crystal  space group  case  theory  remark  ionization energy [eV]  experimental value
scheelite-type CaMoO4  I41/a  (101) surface, 4.7 Å film  HSE  -  8.27  -
Mg2SeI2  -  sheet  N12-SX  -  6.59  -
Na2CN2 (sodium carbodiimide)  C2/m, monoclinic  (100) slab, 9.5 Å film  r²SCAN+D3(BJ)  -  4.32  -
SrMg2F6  P-31m, trigonal  (10-11) slab, 13.6 Å film  GAM  -  8.00  -
MoBiO4  Pnc2, orthorhombic  (010) slab, 8.1 Å film  r²SCAN  -  4.57  -
MgCdHgS3  Imm2, orthorhombic  (010) slab, 6.2 Å film  r²SCAN+rVV10+SOC  -  5.91  -
Cs2CeI6  Fm-3m, cubic  (111) slab, 13.6 Å film  GGA-PBEsol  -  5.79  -
CuSbS2 (copper antimony disulphide)  C2/c, monoclinic  (001) slab, 5.3 Å film  GGA-PBEsol  -  4.70  CuSbS2 (phase not stated): ionisation energy 4.98 eV (surface cleaned in vacuo, thermally treated, XPS)
GdCuS2  P2_1/c, monoclinic  (110) slab, 9.3 Å film  HSE  -  5.19  -
InAl3As3Sb  Cm, monoclinic  (010) slab, 4.2 Å film  mBEEF  -  5.82  -
Na2PtI6  R-3, rhombohedral  2D sheet, 1 layer  HLE17  -  7.79  -
AsSe2  C2/m, monoclinic  2D sheet, 3 layers  r²SCAN+D3(BJ)  -  5.16  -
InBr2  Pnna  (001) surface, 5.2 Å film  r²SCAN  -  6.69  -
Pd2S3  Pmmn, orthorhombic  2D sheet, 2 layers  HSE06+D3  -  5.68  -
MgCd2Se3  C2/m, monoclinic  (100) slab, 11.8 Å film  HISS+SOC  -  5.79  -
GeO2 (germanium(IV) oxide)  Pnma, orthorhombic  (001) slab, 12.2 Å film  r²SCAN+rVV10  -  7.52  -
Ruddlesden–Popper dipotassium nickel tetrafluoride  -  (001) slab, 6.5 Å film  LDA+U+SOC  not the ground state  5.91  -
Cd2ZnTe3  C2  (100) surface, 13.5 Å film  HISS+SOC  -  5.78  -
Y3Sc2InN6  Cmmm, orthorhombic  (010) slab, 14.2 Å film  r²SCAN  -  3.47  -
ZnBi2F12  -  sheet  HLE16  -  12.99  -
Mg2Zn3S5  Imm2, orthorhombic  (100) slab, 7.7 Å film  HSE  -  6.92  -
GeS2 (germanium disulphide)  Fdd2, orthorhombic  (010) slab, 15.0 Å film  HSE  -  6.99  -
Cs2SCl4Br2  I4/mmm, tetragonal  (101) slab, 11.9 Å film  r²SCAN  -  6.35  -
KZrF5  Immm  (100) surface, 10.4 Å film  r²SCAN-L  -  7.83  -